Computed values

## MoWN2 (P-6m2, hexagonal), on the lattice of NbMoN2
r2SCAN+D3(BJ) results
D(E) averaged from about 0.2 eV below to about 0.2 eV above E_F: 0.526 states/eV per atom
average Fermi velocity: 6.156 10⁵ m/s

## AlTi2C MAX phase, +1.5% biaxial strain in the (10-10) plane
PBEsol results
D(E) averaged from about 0.2 eV below to about 0.2 eV above E_F: 0.340 states/eV per atom
elastic strain energy: 6.381 meV/atom
average in-plane stress (tensile positive): 4.821 GPa

## V2Mn2Se3S3 (Pm, monoclinic), on the lattice of Co2V2Se3S3
r2SCAN results
D(E) averaged from about 0.2 eV below to about 0.2 eV above E_F: 0.511 states/eV per atom
spin polarisation in the vicinity of the Fermi level: 40.09 %
largest on-site spin moment: 3.812 μB

## Sn3PbMg4Ba2 (P-4m2, tetragonal)
PBEsol results
D(E) averaged from about 0.2 eV below to about 0.2 eV above E_F: 0.202 states/eV per atom

## InCuAu2 (I4/mmm, tetragonal)
PBEsol results
D(E) averaged from about 0.2 eV below to about 0.2 eV above E_F: 0.278 states/eV per atom
average Fermi velocity: 13.22 10⁵ m/s

## Rh4CoCr2V (I4/mmm, tetragonal), at 1.5 GPa
r2SCAN results
remark: doubtful
D(E) averaged from about 0.2 eV below to about 0.2 eV above E_F: 1.043 states/eV per atom
spin polarisation in the vicinity of the Fermi level: 3.59 %
largest on-site spin moment: 2.627 μB

## Rh3NbB (Pm-3m, cubic)
HSE06 results
D(E) averaged from about 0.2 eV below to about 0.2 eV above E_F: 0.877 states/eV per atom

## NbW (Cmme, orthorhombic)
WC results
D(E) averaged from about 0.2 eV below to about 0.2 eV above E_F: 0.662 states/eV per atom
average Fermi velocity: 6.080 10⁵ m/s

## CoPtCuAl3 (Pmm2)
PBEsol results
D(E) averaged from about 0.2 eV below to about 0.2 eV above E_F: 0.896 states/eV per atom
spin polarisation in the vicinity of the Fermi level: -60.77 %
largest on-site spin moment: 1.364 μB

## TaW2TiSi4 (Pmm2, orthorhombic)
PBEsol results
remark: doubtful
D(E) averaged from about 0.2 eV below to about 0.2 eV above E_F: 0.424 states/eV per atom

## Ir2AgCuAl6 (P3m1)
rMS-RPBEl results
D(E) averaged from about 0.2 eV below to about 0.2 eV above E_F: 0.246 states/eV per atom

## Sc4AlInSi4 (P4/m), +4.5% shear strain between [110] and [001]
LDA results
D(E) averaged from about 0.2 eV below to about 0.2 eV above E_F: 0.377 states/eV per atom

## Rh2V (I4/mmm, tetragonal)
AM05 results
D(E) averaged from about 0.2 eV below to about 0.2 eV above E_F: 1.165 states/eV per atom
average Fermi velocity: 4.002 10⁵ m/s

## BiMg5Ga2 (I4/mmm, tetragonal), +1.6% biaxial strain in the (001) plane
r2SCAN+rVV10 results
D(E) averaged from about 0.2 eV below to about 0.2 eV above E_F: 0.376 states/eV per atom

## Sn3Pd4La2Si (P-4m2, tetragonal)
r2SCAN+SOC results
D(E) averaged from about 0.2 eV below to about 0.2 eV above E_F: 0.505 states/eV per atom

## V2Hf3C3N2 (I4/mmm, tetragonal), on the lattice of Hf3Nb2C3N2
r2SCAN results
D(E) averaged from about 0.2 eV below to about 0.2 eV above E_F: 0.501 states/eV per atom
VRH shear modulus G: 148.7 GPa
Young's modulus (Voigt–Reuss–Hill average): 354.6 GPa
stiffness matrix element C11: 433.7 GPa
stiffness matrix element C12: 96.26 GPa
stiffness matrix element C13: 89.84 GPa

## Mg2Hg3Te5 (R-3m, rhombohedral)
HSE06 results
remark: doubtful: the k-mesh, or the interpolation on it, may be too coarse
D(E) averaged from about 0.2 eV below to about 0.2 eV above E_F: 0.329 states/eV per atom

## Al2GaInSb4 (P222, orthorhombic)
HSE06 results
D(E) averaged from about 0.2 eV below to about 0.2 eV above E_F: 0.300 states/eV per atom

## MoCrAs2 (Pmc21, orthorhombic)
LAK results
D(E) averaged from about 0.2 eV below to about 0.2 eV above E_F: 0.642 states/eV per atom

## VCo3B2 (P6/mmm)
HSE12s results
remark: doubtful: it relaxed to a cell whose proportions differ from the given one's by over 8%
D(E) averaged from about 0.2 eV below to about 0.2 eV above E_F: 0.464 states/eV per atom

## LaFeSi3 (I4mm)
vdW-DF results
D(E) averaged from about 0.2 eV below to about 0.2 eV above E_F: 0.464 states/eV per atom

## NaCl-type indium(II) selenide
rev-vdW-DF2 results
D(E) averaged from about 0.2 eV below to about 0.2 eV above E_F: 0.513 states/eV per atom
average Fermi velocity: 8.202 10⁵ m/s

## Ca2Rh3Zn (R-3m), +2% uniaxial strain along [0001]
r2SCAN results
D(E) averaged from about 0.2 eV below to about 0.2 eV above E_F: 0.851 states/eV per atom
elastic strain energy: 3.457 meV/atom
tension-positive uniaxial stress: 3.027 GPa

## yttrium platinum borocarbide (YPt2B2C) (I4/mmm, tetragonal), +2% uniaxial strain along [001]
PBEsol results
D(E) averaged from about 0.2 eV below to about 0.2 eV above E_F: 0.372 states/eV per atom
elastic strain energy: 4.971 meV/atom
tension-positive uniaxial stress: 6.276 GPa